Crystal & Symmetry & System & Functional & Remark & Result \\
\hline
amorphous gallium-zinc oxide (1:1 Ga:Zn) & - & O atom (bonded to 1 Ga and 2 Zn; 3.41 Å from the defect) at interstitial H (charge +1; as a hydroxyl; nearest metals Zn at 2.2 Å, Zn at 2.5 Å, Ga at 2.7 Å, Zn at 2.7 Å and Ga at 2.8 Å) & HSE06 on r²SCAN geometries & such values missed their lab check; a learned potential made the glass; includes a lasting rearrangement of the glass & ¹⁷O quadrupole coupling constant (C_Q) 4.73 MHz \\
amorphous indium-zinc oxide (1:2 In:Zn) & - & O atom (bonded to 1 In and 2 Zn; 2.61 Å from the defect) at interstitial H (charge -1; as H on metal; nearest metals Zn at 1.6 Å, In at 2.2 Å, Zn at 2.4 Å, Zn at 3.1 Å and In at 3.3 Å) & r2SCAN & not checked against measurements; a learned potential made the glass; usually not the lowest form at this charge; without the cell's charged background, about 0.2 eV higher per unit of positive charge; with the core hole its sign may differ & initial-state O 1s core-level binding energy shift relative to the O average in the defect-free film -0.48 eV; initial-state ΔBE(O 1s) vs. the same atom without the defect -0.26 eV \\
rearranged amorphous Si$_3$N$_4$ with F and NH & - & one impact of a neutral 25 eV Br atom, straight down the normal, aimed 1.77 Å off the H atom sitting 0.7 Å above the top and 1.30 Å off the N atom at the top, slab at 0 K, at the point of strongest force on the projectile & RPBE on r²SCAN geometries & not checked against measurements; one trajectory, not a mean; a learned potential made the glass & PE vs. resting slab + distant projectile 10.37 eV \\
(111)B-oriented InAs with a clean 2×2 surface & - & reaction GaCl3(g) → GaCl2* + Cl* (dissociative adsorption) at two atoms of one trimer (bare As and bare As), 1.92 nm² supercell & r²SCAN+rVV10 & - & d(Ga–As) at the TS (bond formed) 2.61 Å; d(Cl–As) at the TS (bond formed) 2.56 Å; TS bond length of the Ga–Cl bond that is cleaved 3.03 Å; lower bound on the imaginary frequency of the transition state 121 cm^-1 \\
CdF$_2$ (111) & - & reaction Cd* + 2 F* + TMEDA(g) → Cd vacancy + CdF2(TMEDA)(g) (TMEDA = tetramethylethylenediamine) at a top Cd atom (originally bonded to 7 F), 1.50 nm² supercell & ωB97M-V//r²SCAN+rVV10 & not checked against measurements & net reaction energy per atom removed 3.09 eV \\
2H-WS$_2$ & - & C–C complex (C$_{\mathrm{S}}$–C$_{\mathrm{S}}$), 2H polytype, at the measured lattice, charge 0, D3h symmetry, local vibrational mode: the 4th highest of 5, shared by the defect's C and C & r2SCAN & - & harmonic frequency 545 cm^-1; ω$_{harm}$ (both defect ¹²C → ¹³C) 526 cm^-1 \\
fluorine-terminated (0001) surface of α-quartz SiO$_2$ (9.7 F atoms per nm²) & - & etch step (*O)SiF3 + *Si-F → *O-*Si + SiF4(g) (SiF4 leaving, with a neighbour's F; once the site has reacted with 1 HF), cell area 1.44 nm² & HSE06-D3(BJ)//r²SCAN+rVV10 & not checked against measurements & ΔE$_{rxn}$ to the adsorbed (pre-desorption) products 2.27 eV \\
HfO$_2$ & Pca2$_1$, orthorhombic & Sc–Ta complex (Sc$_{\mathrm{Hf}}$–Ta$_{\mathrm{Hf}}$), charge -1, spin 1/2, about C1 symmetry, nucleus: Sc with 7 O at 2.12 to 2.34 Å, part of the defect, 3.67 Å from the atom with the most spin & PBEsol on HSE06 geometries & not checked against measurements; the electron may be partly the host's own & e²qQ/h of ⁴⁵Sc 10.8 MHz \\
bismuth at the Σ5 (310)[001] symmetric tilt grain boundary in bcc molybdenum & - & on the most open Mo site of the GB, 1 solute/0.78 nm² & r2SCAN & this method missed its lab check & solute binding energy relative to a substitutional site in bulk Mo, negative if bound -1.28 eV \\
Cu & Fm$\bar{3}$m, cubic & solute element Bi at the (111)-oriented free surface, fcc-site adsorption of Bi on the 12.4 Å wide terraces of unreconstructed (557), A steps ({100} microfacets), 1 adatom per 7.6 Å of step & PBEsol & converged only to about 0.04 eV & change in work function (Φ − Φ$_{clean}$) -0.26 eV \\
adsorbed atomic H on Al-terminated RuAl(100) precovered with CH$_3$ at 6.5 × 10¹⁴ cm⁻² & - & supercell area of 1.07 nm² & RPBE//rev-vdW-DF2 & the same calculation in rev-vdW-DF2 missed its lab check on clean surfaces & reaction energy of formation from gaseous H$_2$ -0.19 eV; ΔE$_{ads}$ relative to the clean surface (positive = weaker adsorption) -0.03 eV \\
glassy ZrF$_4$ & - & ligand transfer F* + SiCl2(CH3)2 → Cl* + SiFCl(CH3)2, which hands Cl to a top Zr atom (originally bonded to 6 F), 1.39 nm² supercell & r²SCAN+rVV10 & one site of one small amorphous model & net Bader charge on the reacting F atom at the saddle point -0.82 e; net Bader charge on the reacting Zr atom at the saddle point 2.85 e; net Bader charge on the reacting Si atom at the saddle point 2.93 e; net Bader charge on the reacting Cl atom at the saddle point -0.62 e \\